- monoclinic In8 N7 Sb1 (space group Cm): PBE (remark: doubtful: the k-mesh, or the interpolation on it, may be too coarse) mean Sb-site bond distance (CN = 4) 2.708 Å